DFT results

Task: estimate the DFT-PBE result for NbVO5 (space group #26).
Answer: density 3.300 g/cm³, mean distance to the nearest neighbour 1.784 Å, lattice constant a 3.443 Å, lattice constant b 5.491 Å, lattice constant c 11.92 Å and mean distance from Nb to its 5 nearest neighbours 1.951 Å

Q: What does DFT-PBE give for YMn6Sn3SiGe2 (space group #187)?
A: The density is 7.630 g/cm³, the mean distance to the nearest neighbour is 2.622 Å, the lattice constant a is 5.297 Å, the lattice constant c is 8.491 Å, the mean distance from Sn to its 8 nearest neighbours is 2.782 Å and the mean distance from Si to its 8 nearest neighbours is 2.752 Å.

Q: What does DFT-PBE give for TaNb2Si6 (space group #21)?
A: The density is 6.720 g/cm³, the mean distance to the nearest neighbour is 2.585 Å, the lattice constant a is 4.810 Å, the lattice constant b is 8.327 Å, the lattice constant c is 6.604 Å and the mean distance from Ta to its 10 nearest neighbours is 2.716 Å.

Task: estimate the DFT (r2SCAN) result for BaPbMoWO8 (space group I-4).
Answer: density 6.545 g/cm³, mean distance to the nearest neighbour 1.935 Å, lattice constant a 5.559 Å, lattice constant c 12.35 Å, mean distance from Pb to its 8 nearest neighbours 2.669 Å and mean distance from Ba to its 8 nearest neighbours 2.724 Å

Task: estimate the DFT-PBEsol result for Pb4Hf2ZrSnO12 (space group #38).
Answer: density 9.355 g/cm³, mean distance to the nearest neighbour 2.128 Å, lattice constant a 8.212 Å, lattice constant b 8.213 Å, lattice constant c 8.357 Å and mean distance from Zr to its 6 nearest neighbours 2.086 Å

Task: estimate the DFT-PBE result for SrPbTi2O6 (space group #225).
Answer: density 6.528 g/cm³, mean distance to the nearest neighbour 2.142 Å, lattice constant a 7.911 Å, mean distance from Sr to its 12 nearest neighbours 2.797 Å and mean distance from Pb to its 12 nearest neighbours 2.797 Å

Task: estimate the DFT-PBEsol result for Ni3Te4 (space group #12).
Answer: density 8.311 g/cm³, mean distance to the nearest neighbour 2.582 Å, lattice constant a 12.40 Å, lattice constant b 3.935 Å, lattice constant c 6.667 Å and β of the conventional cell 122.5 °

Task: estimate the DFT-PBE result for K2Na2Pb2P3N (space group #42).
Answer: density 3.631 g/cm³, mean distance to the nearest neighbour 2.627 Å, lattice constant a 8.705 Å, lattice constant b 9.104 Å, lattice constant c 14.90 Å and mean distance from N to its 4 nearest neighbours 2.399 Å

Q: What does DFT-PBE give for Sn2PbMg3Se6 (space group #12)?
A: The density is 5.511 g/cm³, the mean distance to the nearest neighbour is 2.848 Å, the lattice constant a is 7.119 Å, the lattice constant b is 12.33 Å, the lattice constant c is 7.208 Å and the β of the conventional cell is 109.2 °.

Q: What does DFT-PBEsol give for molybdic anhydride (space group #129)?
A: The density is 4.270 g/cm³, the mean distance to the nearest neighbour is 1.792 Å, the lattice constant a is 5.248 Å, the lattice constant c is 4.064 Å and the mean distance from Mo to its 6 nearest neighbours is 1.935 Å.
As measured, MoO3 (molybdite, Pnma) has a density of 4.71 g/cm³ (299 K, X-ray density).

Q: What does DFT-PBEsol give for CaMg2CdN2I2 (space group #35)?
A: The density is 4.127 g/cm³, the mean distance to the nearest neighbour is 2.301 Å, the lattice constant a is 7.428 Å, the lattice constant b is 7.912 Å, the lattice constant c is 6.612 Å and the mean distance from Mg to its 2 nearest neighbours is 2.069 Å.

Q: What does DFT-PBE give for MgOsO3 (space group #167)?
A: The density is 8.134 g/cm³, the mean distance to the nearest neighbour is 1.981 Å, the lattice constant a is 5.368 Å, the lattice constant c is 12.89 Å and the mean distance from Mg to its 3 nearest neighbours is 1.973 Å.